DFT results

TaO2(ClO2) (P21) (temperature: 300) was studied in self-consistent phonons (a learned potential corrected by PBEsol, on DFT's structure as the potential relaxed it when warm), where its SCPH static-limit frequency of the lowest superlattice phonon at 300 K with a potential corrected to the PBEsol level equals 27 cm⁻¹, its static frequency of the softest cell-doubling phonon at 300 K (SCPH, PBEsol-corrected potential) equals 27 cm⁻¹, its static frequency of the lowest zone-center optical phonon at 300 K (SCPH, PBEsol-corrected potential) equals 38 cm⁻¹, its static SCPH frequency of the lowest Γ-point optical mode (when that mode is polar) at 300 K with a PBEsol-corrected potential equals 38 cm⁻¹, its anharmonicity score σ^A at T = 300 K from SCPH using an ML potential corrected to PBEsol equals 0.29 and its average atomic volume at 300 K calculated within SCPH on a PBEsol-corrected potential equals 14.78 Å3/atom.

CsCd4P3 (P4/mmm) (temperature: 300) was studied in self-consistent phonons (a learned potential corrected by PBEsol, on DFT's structure as the potential relaxed it when warm), where its SCPH static-limit frequency of the lowest superlattice phonon at 300 K with a potential corrected to the PBEsol level equals 21 cm⁻¹, its static frequency of the softest cell-doubling phonon at 300 K (SCPH, PBEsol-corrected potential) equals 21 cm⁻¹, its static frequency of the lowest zone-center optical phonon at 300 K (SCPH, PBEsol-corrected potential) equals 39 cm⁻¹, its static SCPH frequency of the lowest Γ-point optical mode (when that mode is polar) at 300 K with a PBEsol-corrected potential equals 39 cm⁻¹, its anharmonicity measure σ^A at 300 K (SCPH, structure relaxed with a PBEsol-corrected MLIP) equals 0.34 and its average atomic volume at 300 K calculated within SCPH on a PBEsol-corrected potential equals 25.69 Å3/atom.